Calculated properties

Compound & Case & Theory & Remark & Energy of the transition state less that on the clean surface, both relative to the gas [eV] \\
\hline
reaction Ti(N(CH3)2)2Cl2* → Ti(N(CH3)2)2Cl* + Cl* on Al-terminated Al3Ti(110) precovered with 17.9 Ti per nm² & periodic surface cell of 1.4 square nanometres & RPBE//rev-vdW-DF2 & the surface itself rearranges; the program warned about an electronic state; the layer rearranges into a lower form than its reference; the top lies below the separated reactants or products & -3.51 \\